Computed values

Q: What does HSE06 give for the Hg<sub>In</sub> defect (9-fold site) in Sr<sub>2</sub>In<sub>3</sub> (space group C2/m, monoclinic) (sublattice concentration 1/18) (remark: doubtful: it includes the strain energy of another functional's geometry)?
A: The substitutional energy is 0.0 eV.

Q: What does PBEsol give for SrCuGe3 (space group Fmm2)?
A: The cell volume per atom is 19 Å³ per atom.